Within transition-state theory on optB88-vdW//r2SCAN+rVV10, the reaction Ru(chd)(CO)3 → Ru(chd)(CO)2* + CO (Ru(chd)(CO)3 = tricarbonyl(1,3-cyclohexadiene)ruthenium) at a full inhibitor layer of bis(dimethylamino)dimethylsilane (bound by SiMe2(NMe2)2 + H* → SiC4H12N* + C2H7N; 0.7 per nm²) on model SiOCH: methylated a-SiO2, 2.8 Si-CH3 nm⁻², 1.4 OH nm⁻² (1.45 nm² surface unit cell, gas-phase pressure of 10 Pa) (remark: not checked against measurements; a spectator ligand has slipped on or left its metal; from a constrained structure, not a true saddle; one patch of a glass that a learned potential made; the constraint may raise the top; the slab may have a lower form; the true top may be higher; with estimated vibrations) is found to have a log k (base 10, k in s⁻¹) for the surface reaction from the adsorbed state at 250 °C of -8.8. Within transition-state theory on HSE06-D3(BJ)//r2SCAN+rVV10, the reaction N-H* + MoCl5 → N-MoCl4* + HCl at a full inhibitor layer of octylphosphonic acid (bound by OctPO3H2 + NH2* → PC8H18O3* + NH3; 4.3 per nm²), less one molecule per cell, on NH2/NH-terminated amorphous Si3N4 (4.3 NH2/nm², 4.3 NH/nm²) (1.16 nm² surface unit cell, gas-phase pressure of 10 Pa) (remark: not checked against measurements; a higher saddle may lie on the way; from a constrained structure, not a true saddle; its edge-sharing tetrahedra may be unusually reactive; one patch of a glass that a learned potential made; the reference layer relaxed to a lower form; the slab has a lower form; with estimated vibrations) is found to have a log k (base 10, k in s⁻¹) for the surface reaction from the adsorbed state at 400 °C of -14.9.